Computed values

r2SCAN with HSE06 band edges predicts that Tm on the Bi site (TmBi) in Bi2PdZrO6 in No. 5 (in the growth that favours it most) has a formation energy with Fermi level at valence band top (charge 0) of 0.42 eV.